Calculated properties

At the DD-r2SCAN level, Ni_Ga in zincblende GaAs (space group F-43m) (net spin 2 μB at charge -1 and 1 μB at charge -2) (remark: such barriers missed their lab check, and real ones can be far lower) shows a classical capture barrier from the configuration-coordinate curves (electron capture at charge -1) of 0.03 eV and a Marcus capture barrier (electron capture at charge -1) of 0.03 eV.
At the r2SCAN+rVV10 level, anatase TiO2:Hf (1 Hf_Ti per 8 f.u.) (stress-free, space group P-42m, the ideal anatase cell's axes a ≤ b) (remark: this method missed its lab check) shows a soft-mode frequency along a of 100 cm-1, a soft-mode frequency along b of 100 cm-1, a soft-mode frequency along c of 307 cm-1, a soft-mode share of the ionic permittivity along a of 0.29, a soft-mode share of the ionic permittivity along b of 0.29 and a soft-mode share of the ionic permittivity along c of 0.41.
According to r2SCAN+rVV10, AsH3 precursor or reactant on a fluorinated monoclinic HfO2(-111) surface with 18.3 fluorine atoms per nm² (coverage 0.76 per nm², intact) (remark: the surface is metastable, as it has a lower form; a bond of the surface opens) has a net Bader charge on the adsorbate of 0.15 e and a vacuum level shift on adsorption of -0.41 eV.
According to r2SCAN + spin-orbit coupling + Boltzmann transport with a constant mean free path, YRh5 (space group P6/mmm) (r2SCAN structure) (remark: not checked against measurements) has a transverse orbital magnetoresistance Δρ/ρ (averaged over three axes, with field times mean free path at 100 T nm) of 2.9 %, a transverse orbital magnetoresistance Δρ/ρ (averaged over three axes, with field times mean free path at 1000 T nm) of 58 %, a longitudinal orbital magnetoresistance Δρ/ρ (averaged over three axes, with field times mean free path at 100 T nm) of 1.2 % and a longitudinal orbital magnetoresistance Δρ/ρ (averaged over three axes, with field times mean free path at 1000 T nm) of 20 %.
According to RPBE//rev-vdW-DF2, CH3 coadsorbed with a pre-existing Cp adlayer (2.4 per nm²) on Al/Ni-terminated NiAl(110) (1.64 nm² cell) (remark: the same calculation in rev-vdW-DF2 missed its lab check on clean surfaces; the search may have missed a lower arrangement of the layer; the clean surface's cell may differ in width) has a change in adsorption energy from the clean surface (positive if weaker) of 0.24 eV.
At the vdW-DF2 level, CoCp2 adsorbed on bare Co(0001) (coverage 1.19 per nm², reacted: split into CoC10H8 (on Co) and 2 × H (on Co), 2 C-H bonds opened) (remark: the same calculation in r2SCAN+rVV10 missed its lab check; other products may be lower) shows a reactive adsorption energy from the gas (negative if exothermic) of -0.51 eV.
According to detailed balance with unit sticking on r2SCAN+rVV10//rev-vdW-DF2, SiHF3 on Mo(321) (remark: the same calculation in rev-vdW-DF2 missed its lab check on binding energies; some starts fell apart, so it may be short-lived) has a log10 of the desorption rate constant in s⁻¹ (200 °C) of 10.0, a log10 of the desorption rate constant in s⁻¹ (300 °C) of 10.9 and a log10 of the desorption rate constant in s⁻¹ (400 °C) of 11.4.
At the HSE06-D3(BJ)//r2SCAN+rVV10 level, the etch step (*Si)SiF3 + F(g) → *Si• + SiF4(g) (F• breaking the last Si-Si back bond; once the site has reacted with 2 F2; Ge in place of one of the site's Si neighbours) on (2×1) Si(100) with F on every dimer atom, one each (1.18 nm² cell) (remark: not checked against measurements) shows a reaction energy (from the separated reactants to the separated products) of -4.11 eV.
At the PBEsol + Boltzmann transport level, fcc Al(111) with a single H adatom per supercell (111 Å² surface cell) (remark: the same calculation in r2SCAN missed its lab check) shows a diffuseness 1 - p of electron scattering (share of drift momentum lost, 0 if specular) of 0.522, an added resistivity times thickness per surface of a thick film of 4.66 μΩ cm nm, a diffuse-scattering cross-section per defect of 3.6 Å² and a rise in resistivity times thickness over the clean surface's, scaled to one defect per nm² of 0.32 μΩ cm nm.
At the PBEsol level, one adsorbed W atom on an Pd(111) substrate shows a distance to the nearest Pd atom (at its lowest site) of 2.26 Å, a height above the clean surface's outermost atom (at its lowest site) of 1.44 Å, a Bader charge (at its lowest site) of 0.90 e, a magnitude of its Hirshfeld spin moment (at its lowest site) of 0.00 μB and an energy in the hcp hollow less that in the fcc hollow of 0.008 eV.
At the LAK + Boltzmann transport with a constant relaxation time level, SrCu2Ga (space group R-3m) (r2SCAN structure) (remark: the same calculation in r2SCAN missed its lab check on Hall coefficients for a constant mean free path; the mean Hall coefficient's sign depends on the scattering that is assumed; so anisotropic that a polycrystal's value can lie far from the mean) shows an ordinary weak-field Hall coefficient at 295 K (negative if electron-like) (field along a) of -0.009 ×10⁻¹⁰ m³/C, an ordinary weak-field Hall coefficient at 295 K (negative if electron-like) (field along c) of 1.54 ×10⁻¹⁰ m³/C and an ordinary weak-field Hall coefficient at 295 K (negative if electron-like) (averaged over directions) of 0.508 ×10⁻¹⁰ m³/C.
According to HSE06 on r2SCAN geometries, an O atom (bonded to 3 In and 1 Zn; 2.98 Å from the defect) at interstitial H (charge -1; as H on metal; nearest metals Zn at 1.8 Å, In at 2.0 Å, In at 2.1 Å, Zn at 3.2 Å and In at 3.3 Å) in a-In–Ga–Zn–O with cation ratio In:Ga:Zn = 10:1:1 (remark: such values missed their lab check; a learned potential made the glass; usually not the lowest form at this charge; the sign means little, as η is near 1) has a quadrupole coupling C_Q of ¹⁷O of 2.34 MHz.
According to r2SCAN, an O atom (neighbours In at 2.06 Å (which has 5 O), In at 2.10 Å (5 O), In at 2.13 Å (5 O); 2.61 Å from the defect) at an O vacancy (charge 0; the missing O was bonded to 2 In and 2 Ga; nearest metals Ga at 1.5 Å, Ga at 1.7 Å, In at 2.3 Å, In at 2.4 Å and Ga at 3.4 Å) in amorphous In-Ga-Zn oxide (In:Ga:Zn = 4:1:1) (remark: not checked against measurements; a learned potential made the glass; the structure isn't a minimum in HSE06; with the core hole its sign may differ) has an initial-state O 1s binding-energy shift (relative to its element's mean in the defect-free film) of 0.07 eV and an initial-state O 1s binding-energy shift (relative to the same atom without the defect) of 0.31 eV.
According to transition-state theory on ωB97M-V//PBE0-D3(BJ), the gas-phase reaction SiH2(NEt2)2 + H2O → SiH(NEt2)2(OH) + H2 (remark: not checked against measurements; the barrier from the reactants' complex may be much higher) has a log10 of the rate per molecule in s⁻¹ under 100 Pa of the co-reactant (200 °C) of -11.6, a log10 of the rate per molecule in s⁻¹ under 100 Pa of the co-reactant (300 °C) of -9.3 and a log10 of the rate per molecule in s⁻¹ under 100 Pa of the co-reactant (400 °C) of -7.7.
According to LAK on r2SCAN geometries, the Fd-3m germanium host with aluminum impurities at 3.12% occupancy of the Ge site (1.4×10²¹ cm⁻³) (periodic array of neutral dopants, at the undoped r2SCAN lattice, no spin-orbit coupling, conduction band edge taken at L) (remark: the same calculation in HSE06 missed its lab check) has a rise of the absorption edge of 0.846 eV, an optical effective mass of the holes of 0.332 m_e and a unscreened plasma energy of 2.38 eV.
According to r2SCAN+rVV10, a free-standing ZrO2 slab (parent phase: monoclinic P21/c, orientation: (010), cation layers: 6) (with 1 × (3 O replaced by 2 N) on each face per 27 Å² cell) (remark: not checked against measurements) has a polar displacement of the cations relative to the anions in the film's middle (in-plane magnitude) of 0.064 Å and a polar displacement of the cations relative to the anions in the film's middle (out-of-plane magnitude) of 0.000 Å.
At the transition-state theory on HSE06-D3(BJ)//r2SCAN+rVV10 level, tetraisopropoxohafnium adsorbed on methylated amorphous SiO2 with 2.8 Si-CH3/nm² and 1.4 OH/nm² (model of SiOCH) (1.45 nm² cell, gas at 10 Pa) (remark: not checked against measurements; one patch of a glass that a learned potential made; the slab may have a lower form) shows a log10 of the equilibrium fractional coverage by the intact molecule, ignoring reactions (250 °C) of -4.9.
At the DD-r2SCAN level, a vacancy of Ga next to a vacancy of P in zinc-blende GaP (space group F-43m) (in its lowest form at each charge) (remark: not checked against measurements) shows a relaxation volume (charge +1, Fermi level at the valence band top) of 4.4 Å³, a relaxation volume (charge +1, Fermi level at the conduction band bottom) of 1.6 Å³, a slope of the formation energy with tensile biaxial strain in the (001) plane (charge +1, Fermi level at the valence band top, minimum over orientations) of -66 meV/%, a slope of the formation energy with tensile biaxial strain in the (001) plane (charge +1, Fermi level at the valence band top, maximum over orientations) of -10 meV/%, a slope of the formation energy with tensile strain under uniaxial stress along [110] (charge +1, Fermi level at the valence band top, minimum over orientations) of -57 meV/% and a slope of the formation energy with tensile strain under uniaxial stress along [110] (charge +1, Fermi level at the valence band top, maximum over orientations) of 1 meV/%.
At the ωB97M-V/C-PCM//B3LYP-D4 level, the oxidation of the Si-Ge bond in the SiGe cluster model SiH(GeH3)2-GeH3 by aqueous peracetic acid (3 further explicit waters, etchant at 1 mol/L, multistep oxidation) (remark: this method missed its lab check; the change with temperature is unreliable; ωB97M-V's barriers for Ge and SiGe are far above those from measured etch rates) shows a log10 of the Eyring rate per bond in s⁻¹ (80 °C, 1 mol/L of etchant) of -8.2.
At the LDA level, a rutile cell of 8 TiO2 formula units with 2 Ti replaced with La and 1 O atom removed (lowest arrangement found, (001) film at +2% biaxial strain, space group P1) (remark: not checked against measurements; the rutile cell is partly reconstructed) shows a strain energy relative to the stress-free cell of 13.5 meV per formula unit and a mean in-plane stress (positive if tensile) of 3.1 GPa.
According to r2SCAN, an O atom (bonded to 2 In and 2 Zn; 3.91 Å from the defect) at interstitial H (charge +1; as a hydroxyl; nearest metals Zn at 2.2 Å, Zn at 2.4 Å, Zn at 2.5 Å, Ga at 2.5 Å and In at 2.7 Å) in a-In–Ga–Zn–O with cation ratio In:Ga:Zn = 1:1:2 (remark: such values missed their lab check; a learned potential made the glass; the sign means little, as η is near 1) has a quadrupole coupling C_Q of ¹⁷O of 1.74 MHz and a field-gradient asymmetry η of 0.96.
At the B3LYP-D4/C-PCM level, the first transition state in the aqueous cleavage of the Si-O bond of Si(OSiH3)2(CH3)-OSiH3 (a cluster model of a low-k organosilicate) by F⁻ with NH4⁺ (3 further explicit waters, etchant at 1 mol/L, its parts already together, associative path; at this point: Si-F forms) shows a Si-O distance (bond to the leaving group) of 1.656 Å, a magnitude of the imaginary frequency of 110 cm-1, a Si-F distance (forming bond) of 2.160 Å and an angle between the forming bond and the bond to the leaving group of 81 degrees.
According to ωB97M-V//ωB97X-D3(BJ), the gas-phase dissociative ionization e⁻ + i-C3F7CN → (CF3)2CCN⁺ + F + 2 e⁻ (parent molecule: heptafluoroisobutyronitrile) has a thermochemical threshold energy at 0 K of 15.10 eV.
According to r2SCAN + spin-orbit coupling, B2 PdCu (space group Pm-3m) (remark: not checked against measurements) has a ballistic conductance per area (across the (001) plane) of 0.806 ×10¹⁵ S/m², a ballistic conductance per area (across the (110) plane) of 0.703 ×10¹⁵ S/m², a ballistic conductance per area (across the (111) plane) of 0.740 ×10¹⁵ S/m² and a ballistic conductance per area (mean over all planes) of 0.746 ×10¹⁵ S/m².
At the HSE06 on r2SCAN geometries level, an O atom (bonded to 4 Zn; 3.68 Å from the defect) at interstitial H (charge +1; as a hydroxyl; nearest metals Zn at 2.4 Å, In at 2.5 Å, Zn at 2.6 Å, In at 2.7 Å and Zn at 2.7 Å) in non-crystalline In-Zn oxide of metal composition In:Zn = 1:1 (remark: such values missed their lab check; a learned potential made the glass; includes a lasting rearrangement of the glass) shows a quadrupole coupling C_Q of ¹⁷O of 2.46 MHz.
According to rev-vdW-DF2 on r2SCAN+rVV10 geometries, one H2 molecule in sp²-bonded amorphous phase of BN (at one cell's bottleneck, in a ring of 9 B and 9 N atoms, centred 2.15 Å from the nearest atom of the undisturbed glass, closest contact H to N 1.96 Å) (remark: not checked against measurements; the glass is a bond-switching model; for the intact gas, which may also react with the glass) has a barrier to permeation (highest point of the easiest path through the glass, relative to the free gas) of 0.46 eV and a barrier to diffusion (highest point of the easiest path through the glass, relative to the lowest site) of 0.61 eV.
According to LAK ΔSCF on r2SCAN geometries, a Ga atom (with a share of the trapped electrons; neighbours O at 1.85, 1.85 and 1.87 Å; nearest metal Zn at 2.55 Å; 1.63 Å from the defect) at an O vacancy (charge 0; the missing O was bonded to 1 Ga and 2 Zn; nearest metals Zn at 1.4 Å, Zn at 1.6 Å, Ga at 1.6 Å, Zn at 3.5 Å and Ga at 3.6 Å) in a-InGaZnO4 (low density, 5.24 g/cc) (remark: not checked against measurements; a learned potential made the glass) has a core-level Ga 2p binding-energy shift (relative to its element's mean in the defect-free film) of -0.62 eV.
At the HSE06 + Boltzmann transport with a constant mean free path level, Re2N (space group P63/mmc) (r2SCAN structure) (remark: not checked against measurements) shows a transverse orbital magnetoresistance Δρ/ρ (averaged over three axes, with field times mean free path at 100 T nm) of 0.79 %, a transverse orbital magnetoresistance Δρ/ρ (averaged over three axes, with field times mean free path at 1000 T nm) of 20 %, a longitudinal orbital magnetoresistance Δρ/ρ (averaged over three axes, with field times mean free path at 100 T nm) of 0.17 % and a longitudinal orbital magnetoresistance Δρ/ρ (averaged over three axes, with field times mean free path at 1000 T nm) of 2.2 %.
At the r2SCAN-D4//PBE0-D3(BJ) level, the gas-phase reaction Nb(NtBu)Me3 → Nb(NtBu)Me2 + Me (remark: not checked against measurements) shows a bond dissociation enthalpy at 298 K of 287.8 kJ/mol.
At the transition-state theory on optB88-vdW//r2SCAN+rVV10 level, tricarbonyl(trimethylenemethane)ruthenium adsorbed on a full inhibitor layer of (dimethylamino)trimethylsilane (bound by SiMe3(NMe2) → SiC5H14N* + ½ H2; 1.8 per nm²) on bare Pt(111) (1.67 nm² cell) (remark: not checked against measurements; it binds more strongly between the inhibitors; rates may be too high at low temperature; with estimated vibrations) shows a log10 of the rate constant of molecular desorption in s⁻¹ (150 °C) of 11.1 and a log10 of the rate constant of molecular desorption in s⁻¹ (250 °C) of 12.4.
According to PBE0-D3(BJ)/SMD//B3LYP-D4 with no outer waters, the displacement of one H2O from [Fe(H2O)6]²⁺(aq) by C2H3O2⁻(aq) to form [Fe(C2H3O2)(H2O)5]⁺(aq) (ligand, in any protonation state: acetate) (remark: the same calculation in ωB97M-V/SMD missed its lab check; the method's mean absolute error on like measurements is 8.8 log units) has a log10 of the binding constant at 25 °C of 7.5.
According to ωB97X-D3(BJ), the transition state of the gas-phase oxidative addition Rh(CH2CHCH2)(CO)2 + H2O → RhH(CH2CHCH2)(OH)(CO)2 (singlet path) has a O-H distance (breaking bond) of 1.55 Å, a O-H Mayer bond order (breaking bond) of 0.28, a Rh-O distance (forming bond) of 2.14 Å, a Rh-O Mayer bond order (forming bond) of 0.57, a Rh-H distance (forming bond) of 1.57 Å and a Rh-H Mayer bond order (forming bond) of 0.65.